1. monoclinic TaInSr$_{2}$O$_{6}$ in P2$_{1}$/c, No. 14: HSE06 E$_{form}$ -2.77 eV atom⁻¹